formula & case & functional & ΔQ (-2/-3) [amu^½ Å] & maximum atomic displacement between charge states -2 and -3 [angstrom] \\
\hline
monoclinic HfO$_2$ & hafnium–oxygen divacancy (VHf–VO), on the O site with 3 Hf neighbours at a mean 2.08 Å, net spin 0 μB at charge -2 and 1 μB at charge -3, in a metastable form at charge -3 & hybrid DFT (HSE06) & 3.89 & 0.36 \\